Calculated properties

wurtzite AlN, nitrogen vacancy defect complexed with a scandium substitutional on aluminum (VN–ScAl), charge -1, spin 1, about Cs symmetry, nucleus: Al with 3 N at 1.92 to 1.94 Å, 2.87 Å from the atom with the most spin, mean of 2 alike
functional: PBEsol on HSE06 geometries
²⁷Al nuclear quadrupole coupling constant (NQCC): -2.87 MHz
integrated spin magnetization in the atom's Voronoi volume: 0.234 electrons

corundum (Al$_{2}$O$_{3}$), silicon substitutional on aluminum complexed with a hafnium substitutional on aluminum (SiAl–HfAl), charge +1, spin 1/2, about C3 symmetry, nucleus: Al with 6 O at 1.80 to 2.10 Å, 2.94 Å from the atom with the most spin, mean of 3 alike
functional: HSE06
remark: this charge is never the stable one
²⁷Al nuclear quadrupole coupling constant (NQCC): -5.20 MHz
EFG asymmetry (V$_{xx}$ − V$_{yy}$)/V$_{zz}$: 0.83
integrated spin magnetization in the atom's Voronoi volume: 0.000 electrons